Calculated properties

DFT-LDA run on Al2PN (No. 115) (remark: doubtful: it includes the strain energy of another functional's geometry) finished: ΔH_mix relative to AlN (F-43m) and AlP (F-43m) = 287.2 meV per atom